DFT results

[PW6B95-D3(BJ)//ωB97X-D3(BJ)] silyl-transfer reaction Rh(CH2CHCH2)(CO)2 + Si2H6 → Rh(SiH3)(CO)2 + SiH3CH2CHCH2 in the gas phase (remark: not checked against measurements): transition-state enthalpy at 298 K (relative to the separated reactants, singlet path, step 2 of 2) = 22.2 kJ/mol
[PW6B95-D3(BJ)//ωB97X-D3(BJ)] gas-phase ligand exchange Cu(Me-amd) + BH3 → CuH + BH2N(C(CH3)(NCH3))(CH3), Me-amd: N,N'-dimethylacetamidinate (remark: not checked against measurements): transition-state enthalpy at 298 K (relative to the separated reactants, singlet path, step 2 of 2) = -227.1 kJ/mol
[ωB97M-V//ωB97X-D3(BJ)] ligand redistribution Rh(CH2CHCH2)3(g) + AlH(CH3)2(g) → RhH(CH2CHCH2)2(g) + Al(CH2CHCH2)(CH3)2(g) (remark: not checked against measurements): transition-state enthalpy at 298 K (relative to the separated reactants, singlet path, step 1 of 2) = 10.8 kJ/mol
[r2SCAN-D4//ωB97X-D3(BJ)] MoO2Cl2 + BH3 → MoH(O)(BH2O)Cl2 (addition, gas phase) (remark: not checked against measurements): transition-state enthalpy at 298 K (relative to the separated reactants, singlet path, step 2 of 2) = -57.1 kJ/mol
[PW6B95-D3(BJ)//ωB97X-D3(BJ)] gas-phase ligand exchange IrCp(CO)2 + AlCl3 → IrCl(CO)2 + AlCpCl2 (remark: not checked against measurements; one step's saddle wasn't found in DFT): transition-state enthalpy at 298 K (relative to the separated reactants, singlet path, step 2 of 2) = 21.0 kJ/mol
[PW6B95-D3(BJ)//ωB97X-D3(BJ)] ligand redistribution BF3(g) + BCl3(g) → BClF2(g) + BCl2F(g) (remark: not checked against measurements): transition-state enthalpy at 298 K (relative to the separated reactants, singlet path, step 2 of 2) = 60.6 kJ/mol
[PBE0-D3(BJ)//ωB97X-D3(BJ)] gas-phase formation of Nb(NH2NH)Br4 and HBr from NbBr5 and N2H4 by protonolysis (remark: the same calculation in ωB97M-V missed its lab check on activation energies): transition-state enthalpy at 298 K (relative to the separated reactants, singlet path, step 2 of 2) = -56.2 kJ/mol
[ωB97M-V//ωB97X-D3(BJ)] ligand redistribution RhF6(g) + Al(CH3)3(g) → Rh(CH3)F5(g) + Al(CH3)2F(g) (remark: not checked against measurements; one step's saddle wasn't found in DFT): transition-state enthalpy at 298 K (relative to the separated reactants, quartet path, step 2 of 2) = -351.0 kJ/mol